Compound  Space group  System  Method  Remark  Result
gaseous Ga(OH2)  -  name: aquagallium  G0W0@ωB97X-D3(BJ)//ωB97X-D3(BJ)  not checked against measurements  vertical ionization energy from occupied level 7 (counted from the HOMO, degenerate levels as one) 25.4 eV; vertical ionization energy from occupied level 8 (counted from the HOMO, degenerate levels as one) 32.8 eV; vertical ionization energy from occupied level 9 (counted from the HOMO, degenerate levels as one) 33.5 eV
TaC  Fm-3m  Na on Ta's site, rich limits set by the pure elements or spontaneous vacancies, ignoring other compounds  r2SCAN  not checked against measurements  Na impurity formation energy in the Ta-rich limit, referenced to bulk Na 1.95 eV; Na impurity formation energy in the C-rich limit, referenced to bulk Na 1.32 eV
short-circuited Mo(110)/Hf0.5Zr0.5O2(001)/Mo(110) capacitor with a polar Pca2_1 film  -  bcc molybdenum constrained to the film's in-plane cell, ordered alloy 8 cationic layers thick, one domain, sharp interfaces, 1/2 surplus fluorine per outer-layer cation on the top-electrode side, polarization defined against cubic fluorite and pointing away from that side  PBEsol on r2SCAN+rVV10 geometries  not checked against measurements  electric field across the film thickness (negative when opposing the polarisation) 1.3 MV/cm
hydroxylated monoclinic ZrO2 (-111) facet with 4.5 μ-OH groups per nm²  -  Cl atom (bonded to Si, and to Zr of the surface; accepting an H bond from O) of intact adsorbed SiH2Cl2, adsorbate coverage of 0.75 per nm²  HSE06 ΔSCF on r2SCAN+rVV10 geometries  its lab check passed, but had no case like this; at best metastable, as a reacted form is lower; a bond of the surface opens  EB(Cl 2p3/2) (adsorbate-free surface E_vac = 0, calibrated to one experimental line) 203.09 eV